atomic O adsorbed on Rh(211) precovered with 1.7 acac per nm², 1.78 nm² cell, acac: acetylacetonate; RPBE//rev-vdW-DF2 (remark: the same calculation in rev-vdW-DF2 missed its lab check on clean surfaces; the clean surface's cell may differ in width); weakening of adsorption relative to the clean surface (positive if weaker): -0.01 eV